crystal; symmetry; functional; remark; electron effective mass [mₑ]
ordered ZnSe₀.₆₂₅Te₀.₃₇₅; P3m1, No. 156; LDA; doubtful: the gap is so narrow that the bands may be inverted; 0.07
Sr₄PoS₃; Pm3̄m, No. 221; r2SCAN; -; 0.39